Computed values

HSE06@PBE predicts that K4ZnP2 [C2221, #20] ((001) plane strained biaxially by +1.5%) has a calculated E_gap of 1.75 eV.
PET-OMAD-S (machine-learned potential) predicts that ordered Ge0.75Si0.25 [P-3m1, #164] ((11-20) plane strained biaxially by +1%) has a volume of 22.3 Å³ per atom.
GGA-PBEsol gives cubic CsPbBr3 [Pm-3m] a CBM effective mass of 0.19 m_e.
GGA-PBEsol gives a sheet of FeBrCl a near-Fermi-level density of states (DOS, window half-width ≈ 0.2 eV) of 0.772 states/eV per atom, an electron spin polarization in an energy window around E_F of -100 % and a largest local spin magnetic moment μ_spin of 3.425 Bohr magnetons.